First-principles data

When Cd substituting for Al in V2AlC MAX phase in P63/mmc (1 in 8) is calculated with HSE06, the electronic DOS in a window of about ±0.4 eV centered on the Fermi energy is 0.422 states/eV per atom.
We ran r²SCAN+D3(BJ) on a two-dimensional (2D) nanosheet of gadolinium telluride GdTe3 in Cmcm (1 layer) (remark: doubtful: it includes the strain energy of another functional's geometry) and found that its ΔHf is -1.02 eV/atom.
When the (010) surface plane of Ir5Pt intermetallic in Cmmm (11.6 Å film) is calculated with MS-B86bl (remark: doubtful), the electronic DOS in a window of about ±0.2 eV centered on the Fermi energy is 1.218 states/eV per atom.
We ran sX-LDA on the (001) surface plane of zirconium boride ZrB12 in Fm-3m (3.7 Å film) and found that its work function φ is 6.17 eV.
We ran GGA-PBEsol on Ca4PS2Cl in I4/mmm and found that its ΔHf is -1.95 eV/atom.
We ran HSE06 on the (100) surface plane of strontium palladium antimonide SrPd2Sb in Pnma (11.6 Å film) and found that its calculated band gap is 0.00 eV.
When the (11-20) surface plane of Pd3AuSn6 intermetallic in R-3m (6.6 Å film) is calculated with rev-vdW-DF2 (remark: doubtful: it includes the strain energy of another functional's geometry), the surface energy is 0.78 J/m^2.
When Sb substituting for Te (site 4 of 4) in HfZr3Se4Te4 in Cm (12.5% Sb) is calculated with r²SCAN+D3(BJ), the electronic DOS in a window of about ±0.4 eV centered on the Fermi energy is 0.224 states/eV per atom.
We ran HSE06 on a W-for-Rh substitution in L12 TaRh3 (1 in 24) and found that its electronic DOS in a window of about ±0.4 eV centered on the Fermi energy is 0.367 states/eV per atom.
When the (100) surface of CaRuIrSi2 in I-4m2 (8.2 Å film) is calculated with HSE12s, the electronic DOS in a window of about ±0.2 eV centered on the Fermi energy is 0.377 states/eV per atom.
When CaPb4Te2Se3 in Cm is calculated with r²SCAN (remark: doubtful), the hole effective mass mh* harmonically averaged over directions is 0.394 m_e.
When a neutral Te vacancy (site 6 of 6) in CdZn3STe3 in Pm (32-atom cell) is calculated with DD-r²SCANH, the calculated largest eigenvalue gap in the neighborhood of the Fermi level is 2.065 eV and the calculated occupied-unoccupied gap is 2.065 eV.
We ran rVV10 on Ge substituting for As (site 1 of 2) in Ga5As3Se3 in Pmm2 (1 in 12) (remark: doubtful) and found that its total magnetization of the cell is 0.443 μB and its largest on-site spin moment is 0.064 μB.
When 4Hb-TaS2 is calculated with r²SCAN+D3(BJ)-ATM, the electronic DOS in a window of about ±0.4 eV centered on the Fermi energy is 0.505 states/eV per atom.
We ran r²SCAN on CdHg6SeTe4S2 in Cm and found that its volume is 31.6 Å³ per atom.
We ran vdW-DF-cx on La2ZrPd9 in P4/mmm and found that its electronic DOS in a window of about ±0.4 eV centered on the Fermi energy is 0.220 states/eV per atom.